At the ωB97X-D3(BJ) level, the gas-phase protolysis Al(CH3CH(CH3)O)(CH3)2 + CH3C(O)OH → Al(CH3CH(CH3)O)(CH3C(O)O)(CH3) + CH4 shows a r(Al–O) for the bond formed in the first product of 1.92 Å, a Mayer bond order of the new Al-O bond in the first product of 1.24, a Hirshfeld charge of Al in the first product of 0.57 e, a r_H–C (new bond in product 2) of 1.10 Å and a Mayer bond order of the new H-C bond in the second product of 1.00.
At the ωB97X-D3(BJ) level, the reactant complex of the gas-phase ligand exchange Ru(acac)2(CO)2 + Al(CH3)2Cl → Ru(acac)Cl(CO)2 + Al(acac)(CH3)2 (singlet; acac: acetylacetonate) shows an Al-O bond distance (bond that forms during the reaction) of 1.95 Å and a MBO(Al–O) for the bond formed during the reaction of 0.48.
At the ωB97X-D3(BJ) level, an intermediate in the gas-phase ligand metathesis Hf(CH3O)2(CH3)2 + Al(CH3)3 → Hf(CH3O)(CH3)3 + Al(CH3O)(CH3)2 (spin singlet, original and newly formed bonds coexisting) shows an Al-O bond distance (bond that forms during the reaction) of 1.86 Å and a MBO(Al–O) for the bond formed during the reaction of 0.53.